Within r2SCAN+U, orthorhombic La3Cr2CmV2O12 in Pmm2, no. 25 is found to have a per-atom electron population of the occupied La(5d) states of 1.1, a barycentre of the filled part of the La 5d band referenced to the valence band edge Ev of -4.88 eV, a per-atom electron population of the occupied La(4f) states of 0.2, a barycentre of the filled part of the La 4f band referenced to the valence band edge Ev of -3.63 eV, a per-atom electron population of the occupied Cr(3d) states of 4.1 and a barycentre of the filled part of the Cr 3d band referenced to the valence band edge Ev of -3.45 eV.
monoclinic ScSrTe4Y in P2/m, no. 10 was studied in r2SCAN+rVV10 shifted to the HSE06 gap, where its zero-frequency electronic refractive index equals 2.79, its ion-clamped dielectric constant equals 7.80, its real part of the complex refractive index at 589 nm equals 3.61, its optical birefringence (λ → ∞) equals 0.270, its 589 nm birefringence equals 1.117 and its absorption threshold for vertical transitions at α = 1 μm⁻¹ equals 1.99 eV.
Na2Cr3Te2Se4 in C2/m was studied in HSE, where its theoretical Eg equals 0.0 eV.
monoclinic Cl6RuTl in C2/c, no. 15 was studied in r2SCAN+rVV10, where its per-atom electron population of the occupied Tl(6s) states equals 1.8, its barycentre of the filled part of the Tl 6s band referenced to the valence band edge Ev equals -3.25 eV, its per-atom electron population of the occupied Tl(6p) states equals 0.9, its per-atom electron population of the occupied Ru(4d) states equals 6.1, its barycentre of the filled part of the Ru 4d band referenced to the valence band edge Ev equals -4.05 eV and its per-atom electron population of the occupied Cl(3p) states equals 5.3.
Within r2SCAN+rVV10, Tl3Sm2TmSe6 in C2/m (remark: 4f levels left out) is found to have a theoretical Eg of 1.4 eV.
Na3CmO4 in Fmmm was studied in r²SCAN, where its E_form equals -2.1 eV atom⁻¹.
Within HSE, orthorhombic CuLa2Se5Ti in Cmc21, no. 36 is found to have a theoretical smallest valence-to-conduction band separation at the same k-point of 1.37 eV.
monoclinic Cu2GaPt in P21/m, no. 11 was studied in r²SCAN, where its distance between nearest copper atoms equals 2.44 Å, its NN Cu–Ga separation equals 2.49 Å and its NN Pt–Ga separation equals 2.55 Å.
Within r²SCAN, orthorhombic GeLaPt3 in Cmcm, no. 63 is found to have an unscreened Drude ħω_p of 3.67 eV, a minimum unscreened plasma energy over polarizations of 2.64 eV, a first (lowest) plasmon energy of 12.52 eV, a solar energy absorption of an opaque layer of 43 %, a T_lum (film thickness 10 nm) of 26 % and a width of the hyperbolic region of 0.00 eV.
trigonal Ba3MnO9Sb2 in P-3m1, no. 164 was studied in r2SCAN+U, where its E_form equals -2.5 eV atom⁻¹.
tetragonal As3CuPt4Y2 in P-4m2, no. 115 was studied in r²SCAN, where its NN Pt–As separation equals 2.38 Å, its NN Pt–Cu separation equals 2.48 Å and its NN Y–As separation equals 3.22 Å.
Within r2SCAN+rVV10, orthorhombic Bi2Zr in Pnnm, no. 58 is found to have a NN Zr–Bi separation of 3.03 Å and a distance between nearest bismuth atoms of 3.08 Å.
Within r²SCAN, monoclinic NPt2Sr6 in P21/c, no. 14 is found to have an average QTAIM atomic volume of Sr of 25.5 Å³, an average QTAIM atomic volume of Pt of 54.6 Å³ and an average QTAIM atomic volume of N of 21.0 Å³.
NaCdPO4 in Pnma was studied in r²SCAN, where its elastic stiffness constant C11 equals 118 GPa, its elastic stiffness constant C12 equals 71.6 GPa, its elastic stiffness constant C13 equals 63.1 GPa, its elastic stiffness constant C22 equals 145 GPa, its elastic stiffness constant C23 equals 58.7 GPa and its elastic stiffness constant C33 equals 141 GPa.
orthorhombic Bi2CuS5Zr in Cmc21, no. 36 was studied in HSE, where its theoretical Eg equals 0.0 eV.
rhombohedral Co2CuIrSc4 in R-3m, no. 166 was studied in r²SCAN, where its bulk modulus B equals 109 GPa.
Within r2SCAN+U, Sr2Fe(CO3)F5 in P21/c is found to have a volume per atom of 13 Å3/atom.
tetragonal GeIn2S in I-42d, no. 122 was studied in r2SCAN+rVV10, where its energy above the ground-state hull equals 33 meV atom⁻¹, its atomization energy per atom equals 3.43 eV atom⁻¹ and its density equals 5.07 g/cm³.
YIrGa2 in Cmcm was studied in r²SCAN, where its per-atom electron population of the occupied Ga(4p) states equals 2.2 and its centre of gravity of the occupied Ga 4p states with respect to the Fermi energy equals -3.14 eV.
C34H18O20Sr5 in P-1 was studied in HSE, where its theoretical Eg equals 4.7 eV.
Within r2SCAN+rVV10, orthorhombic CuKPuSe3 in Cmcm, no. 63 is found to have a barycentre of the filled part of the Pu 5f band referenced to the valence band edge Ev of -1.39 eV, a per-atom electron population of the occupied Se(4p) states of 4.6 and a barycentre of the filled part of the Se 4p band referenced to the valence band edge Ev of -2.48 eV.
Within r2SCAN+rVV10 shifted to the HSE06 gap, orthorhombic Ag2Cs2Te4Zr in C222, no. 21 is found to have a RI at 589 nm (along a) of 2.83, a n (E ∥ b, λ = 589 nm) of 2.78 and a c-axis refractive index at 589 nm of 2.80.
Within r²SCAN, EuPd3Al2 in P6/mmm is found to have a total magnetic moment per atom of 1.2 μB per atom.
orthorhombic Ag5Se4Y in Immm, no. 71 was studied in r²SCAN, where its electron effective mass m* equals 0.07 mₑ.
Within r²SCAN, tetragonal Al2SbZr5 in I4/mcm, no. 140 is found to have an E_form of -0.6 eV atom⁻¹.
Rb4HCl2F in P2/m was studied in r2SCAN+rVV10, where its electron effective mass m* equals 1.10 mₑ.
Within r²SCAN, monoclinic AsNdO4 in P21/c, no. 14 is found to have a volume per atom of 13 Å3/atom.
orthorhombic AgAlCa in Pnma, no. 62 was studied in r²SCAN, where its average QTAIM atomic volume of Ca equals 14.6 Å³, its average QTAIM atomic volume of Ag equals 32.1 Å³ and its average QTAIM atomic volume of Al equals 19.5 Å³.
Within r²SCAN, NbCoPt6 in C2/m is found to have an E_form of -0.4 eV atom⁻¹.
monoclinic Bi2GaIn in C2/m, no. 12 was studied in HSE, where its theoretical Eg equals 0.0 eV.
tetragonal B2C2Ca in I4/mcm, no. 140 was studied in GW (G0W0@r2SCAN), where its theoretical Eg equals 1.0 eV.
Within r2SCAN+rVV10, triclinic Cl6K2RuTl in P-1, no. 2 is found to have an E_form of -1.5 eV atom⁻¹.